Formula  Space group  System  Functional  Remark  Result
monoclinic HfO$_2$  P2$_1$/c  Ta substitutional on Hf neighboring a La substitutional on Hf (TaHf–LaHf), lowest formation energy configuration for each q  r²SCAN  the supercell may bias an open shell's anisotropy; not checked against measurements  ∂E^f/∂ε$_{biax}$, (001) plane, tensile ε > 0, q = +1, E$_F$ = VBM -149 meV/%; first derivative of the defect formation energy with respect to tensile strain, [100] uniaxial stress, q = +1, Fermi level pinned at the top of the valence band 4 meV/%
MgO  Fm-3m  B on Mg's site next to Na on Mg's site, in its lowest form at each charge  r²SCAN  the supercell may bias an open shell's anisotropy; not checked against measurements  lower bound over defect orientations of the formation energy change per unit tensile biaxial strain in the (001) plane, charge +1, Fermi level at VBM -135 meV/%; max. slope of formation energy vs. (001) biaxial tensile strain across orientational variants of the defect, q = +1, E$_F$ = VBM -103 meV/%; minimum ∂E$_{form}$/∂ε over orientations, uniaxial tension along [110] with lateral relaxation, charge state +1, Fermi level at E$_v$ -88 meV/%; upper limit over orientations of the formation energy vs. tensile strain slope, uniaxial stress along [110], charge +1, Fermi energy at the valence band edge -9 meV/%